First-principles data

We ran ωB97M-V//r²SCAN+rVV10 on the reaction O-[C3H9Si]* + Ru(EtCp)2 → O-Ru(EtCp)* + [C3H9Si]EtCp (Ru(EtCp)2 = bis(ethylcyclopentadienyl)ruthenium) at a full inhibitor layer of (diethylamino)trimethylsilane (bound by SiMe3(NEt2) + H* → SiC3H9* + C4H11N; 0.7 per nm²) on methyl-functionalized amorphous SiO2 (model of SiOCH) with 2.8 Si-CH3/nm² and 1.4 OH/nm² (1.45 nm² cell) (remark: not checked against measurements; from a constrained structure, not a true saddle; one patch of a glass that a learned potential made; the slab may have a lower form) and found that its saddle-point energy relative to the isolated reactants is 3.66 eV and its surface reaction barrier starting from the adsorbed state is 4.53 eV.

We ran HSE06-D3(BJ)//r²SCAN+rVV10 on the reaction [C5H9O2]* + Hf(NMe2)4 → NMe2* + [C5H9O2]Hf(NMe2)3 (Hf(NMe2)4 = tetrakis(dimethylamido)hafnium) at a full inhibitor layer of pivalic acid (bound by tBuCOOH + NH2* → C5H9O2* + NH3; 3.4 per nm²) on amorphous Si3N4 with 4.3 NH2 and 4.3 NH per nm² (1.16 nm² cell) (remark: not checked against measurements; from a constrained structure, not a true saddle; its edge-sharing tetrahedra may be unusually reactive; one patch of a glass that a learned potential made; other bonds change too; the slab has a lower form) and found that its saddle-point energy relative to the isolated reactants is 5.64 eV and its surface reaction barrier starting from the adsorbed state is 6.31 eV.

We ran ωB97M-V//r²SCAN+rVV10 on the reaction O-[C6H15Si]* + MoO2Cl2 → O-MoOCl2(O[C6H15Si])* at a full inhibitor layer of butyl(dimethylamino)dimethylsilane (bound by SiMe2(nBu)(NMe2) + H* → SiC6H15* + C2H7N; 2.7 per nm²), less one molecule per cell, on amorphous Al2O3 with 7.2 OH per nm² (1.11 nm² cell) (remark: not checked against measurements; an unconfirmed saddle; one patch of a glass that a learned potential made; the reference layer relaxed to a lower form; the slab has a lower form) and found that its saddle-point energy relative to the isolated reactants is 0.18 eV and its surface reaction barrier starting from the adsorbed state is 1.24 eV.

We ran r²SCAN+rVV10 on the reaction MoO2(acac)2 → MoO(acac)2* + O* (MoO2(acac)2 = bis(acetylacetonato)dioxomolybdenum) on bare Mo(110) slab (1.54 nm² cell) (remark: this method missed its lab check on barriers; a higher saddle may lie on the way; a lower path may exist; an unconfirmed saddle; other bonds change too) and found that its saddle-point energy relative to the isolated reactants is -6.34 eV and its largest barrier from a minimum on the path itself is 0.00 eV.

When the reaction O-[C3H9Si]* + Hf(NMe2)4 → O-Hf(NMe2)3* + [C3H9Si]NMe2 (Hf(NMe2)4 = tetrakis(dimethylamido)hafnium) at a full inhibitor layer of methoxytrimethylsilane (bound by SiMe3(OMe) + H* → SiC3H9* + CH4O; 2.5 per nm²) on a-HfO2 with a surface OH coverage of 6.7 per nm² (1.19 nm² cell) is calculated with ωB97M-V//r²SCAN+rVV10 (remark: not checked against measurements; an unconfirmed saddle; one patch of a glass that a learned potential made; other bonds change too), the saddle-point energy relative to the isolated reactants is 0.62 eV and the surface reaction barrier starting from the adsorbed state is 1.67 eV.

When the reaction B-N + H2O → B-OH + H-N of one molecule with one B-N bond in a-SiBCN (8 at.% H, Si28B24N54C8H10 supercell) (at one 1.44 Å bond picked for a low product, with the attacked B bonded to 2 N and 1 C, and the leaving N to 1 H and 2 B at angles of 104° and 114° to the bond) is calculated with PBE0-D3(BJ) on r²SCAN+rVV10 geometries (remark: barely checked against measurements; the glass is a bond-switching model; this glass's gap and easiest reactions may be those of defects; probably about 0.2 eV too low, to judge by coupled cluster on molecules), the relative TS energy ΔETS (w.r.t. the gas-phase reactant and guest-free glass) is 1.10 eV and the energy barrier relative to the most stable pre-reaction complex at the bond is 1.25 eV.

When the reaction Hf(NMe2)4 → Hf(NMe2)3* + NMe2* (Hf(NMe2)4 = tetrakis(dimethylamido)hafnium) at a full inhibitor layer of pyridine (bound by pyridine → pyridine*; 2.5 per nm²) on bare Ru(0001) slab (1.57 nm² cell) is calculated with optB88-vdW//r²SCAN+rVV10 (remark: not checked against measurements; from a constrained structure, not a true saddle), the saddle-point energy relative to the isolated reactants is 1.51 eV, the surface reaction barrier starting from the adsorbed state is 2.57 eV and the shift of the transition-state energy by the inhibitor, inhibited less uninhibited surface, each at its best site is 4.07 eV.

We ran rev-vdW-DF2//r²SCAN+rVV10 on the reaction [CH3S]* + HfCp(NMe2)3 → NMe2* + [CH3S]Hf(C5H5)(NMe2)2 (HfCp(NMe2)3 = (cyclopentadienyl)tris(dimethylamido)hafnium) at a full inhibitor layer of methanethiol (bound by MeSH → CH3S* + ½ H2; 6.1 per nm²), less one molecule per cell, on bare Cu(111) (1.48 nm² cell) (remark: not checked against measurements) and found that its saddle-point energy relative to the isolated reactants is 0.94 eV, its surface reaction barrier starting from the adsorbed state is 1.71 eV, its adsorbed-product state energy with respect to the isolated reactants is 0.52 eV and its energy of the separated products relative to the separated reactants is 1.19 eV.